First-principles data

O adatom on Ru(0001) precovered with 2.0 CH2CHCHCH2 per nm², lateral cell area: 1.02 nm² by RPBE//rev-vdW-DF2 (remark: the same calculation in rev-vdW-DF2 missed its lab check on clean surfaces) => energy of formation from H2O(g) and H2(g) -0.13 eV, change in adsorption energy relative to the clean surface (positive = weaker binding) 0.05 eV